Within r2SCAN+rVV10, Nb3Cl8 in P-3m1 is found to have a mean Bader charge (Nb) of 1.61 e and a mean Bader charge (Cl) of -0.60 e.